Calculated properties

r²SCAN molecular dynamics run on MgO(100) surface without adsorbates, one impact of a neutral 15 eV Ar atom, incident along the normal, aimed at a point 0.1 Å from the highest Mg atom, on a line that passes 0.10 Å from Mg at the top and 0.09 Å from O 2.1 Å below the top, slab at 0 K (remark: the total energy wasn't well conserved; one trajectory, not a mean) finished: maximum Mg recoil energy in the slab = 6.87 eV, maximum O recoil energy in the slab = 5.27 eV